Formula, Space group, System, Method, Remark, Result
PtF5 adsorbed on Si-terminated PtSi(011) (axes b < a < c), -, -, optB88-vdW//rev-vdW-DF2, "the same calculation in rev-vdW-DF2 missed its lab check on binding energies; some starts fell apart, so it may be short-lived", harmonic Gibbs free energy of adsorption at 10 Pa and 200 °C -5.19 eV; harmonic Gibbs free energy of adsorption at 10 Pa and 300 °C -4.92 eV; harmonic Gibbs free energy of adsorption at 10 Pa and 400 °C -4.66 eV
Ag, "Fm3̄m, cubic", Mo_Ag at the ISF on the (111) plane, DFT-r2SCAN, -, "Q_Bader(Mo), site nearest the fault plane 0.64 e; nearest-neighbour distance of Mo at the site closest to the fault plane 2.911 Å; Q_Bader(Mo), far from the fault 0.64 e; dNN(Mo) far from the fault 2.91 Å; relaxation volume at a bulk-like site far from the fault plane 1.6 Å³"
polar orthorhombic (Pca21) HfO₂ with Mg on 6.25% of the cation sites and compensating vacancies on 3.12% of the O sites, -, "(111) layer strained biaxially by +2%, random alloy modelled by a single Hf₃₀Mg₂O₆₂ SQS, no domain walls, long axis as 1 and polarization direction as 3, fluorite taken as the nonpolar reference", DFT-PBEsol, not checked against measurements, C44 66 GPa; C55 60 GPa; C66 87 GPa
δ-Al₃Ni₂, -, -, RPBE + Boltzmann transport, the same calculation in r2SCAN missed its lab check, "EMFP at 295 K, ∥ a (ρλ product / phonon-limited resistivity) 23.7 nm; electron mean free path λ along c at 295 K, from the ρλ product and the phonon-limited resistivity 26.5 nm; electron mean free path along [100], weighted by contribution to the current, at 295 K 25.7 nm; current-weighted electron mean free path along the c axis at 295 K 29.3 nm"
Cl-terminated Si(001)-(2×1) under +3.0% in-plane strain, -, "reaction SiH4(g) + Cl* → H* + SiH3Cl(g) (exchange with a surface group; the two bonds swap partners) at a surface Si atom, 2.51 nm² surface cell", HSE06-D3(BJ)//r²SCAN+rVV10, not checked against measurements, "adsorption energy before reaction, E(adsorbed) − E(separated) -0.17 eV; ΔE_rxn from the separated reactants to the separated products 0.04 eV; energy change from separated reactants to products still adsorbed on the surface -0.15 eV; energy cost of desorbing the gaseous product from the surface 0.19 eV"
gaseous Hf(SiCl3)Cl3, -, name: trichloro(trichlorosilyl)hafnium, ωB97M-V//ωB97X-D3(BJ), not checked against measurements, vertical ionisation energy (VIE) 9.92 eV; AIE (cation rearranges) 8.63 eV; EA (vertical) 1.58 eV; adiabatic electron affinity 2.02 eV; anion VDE 2.62 eV
4H-SiC, -, "Mn incorporated on the Si sublattice, at a cubic (k) Si lattice site, total spin moment 3 μB in the 0 charge state and 4 μB in the -1 charge state", DFT-r2SCAN, this method missed its lab check, (0/−) thermodynamic transition level above the valence band edge 1.44 eV; (0/−) thermodynamic transition level below the conduction band edge 1.16 eV
InGaZnO₄ with an amorphous structure, -, "In atom (neighbours O at 2.09, 2.11, 2.11, 2.20 and 2.39 Å; nearest metal Zn at 3.28 Å; 2.47 Å from the defect) at an O vacancy holding one H (charge 0; as H on metal; the missing O was bonded to 3 In and 1 Ga; nearest metals Ga at 1.7 Å, In at 2.0 Å, In at 2.3 Å, In at 2.5 Å and Ga at 3.4 Å)", LAK on r²SCAN geometries, a learned potential made the glass; this form is never the stable one in HSE06, s-projected atomic spin population (PAW sphere) 0.006 electrons; p-electron spin moment of the atom within its PAW sphere 0.002 electrons; atomic d spin population ρd within the PAW radius 0.000 electrons
co-substituted antipolar Pbca-ZrO₂ with Nb at a cation fraction of 3.12% and N at an anion fraction of 1.56%, -, "cell and ions relaxed to zero stress, single Zr₃₁NbO₆₃N SQS cell", r²SCAN+rVV10, -, average Bader charge per Nb atom 2.70 e; average Bader charge per Zr atom 2.69 e; average Bader charge per O atom -1.34 e; average Bader charge per N atom -1.47 e
isolated Co⁰–As⁰ atom pair, -, "head-on impact, CM-frame energies, lowest electronic state obtained", scalar-relativistic PBE0, not checked against measurements, r_min at 1 eV 1.712 Å; r_min at 3 eV 1.621 Å; r_min at 10 eV 1.446 Å; r_min at 30 eV 1.238 Å; r_min at 100 eV 0.997 Å; r_min at 300 eV 0.782 Å
"SiMeCl3 adsorbed on bare cubic TaN(100), distorted", -, associative (non-dissociative) adsorption at 0.65 nm⁻², rev-vdW-DF2, "the same calculation in r2SCAN+rVV10 missed its lab check; may include a relaxation of the slab itself; the thin slab distorts; the surface is metastable, as it has a lower form; at best metastable, as a reacted form is lower in r2SCAN+rVV10", Ead (negative values indicate attraction to the surface) -2.42 eV
gaseous Ru(tBu-dad), -, "name: (1,4-di-tert-butyl-1,4-diazabutadiene)ruthenium", B2GP-PLYP-D3(BJ)//ωB97X-D3(BJ), not checked against measurements; a ground state's spin is unsure, vertical ionisation energy (VIE) 5.64 eV; EA (vertical) 0.48 eV; adiabatic electron affinity 0.59 eV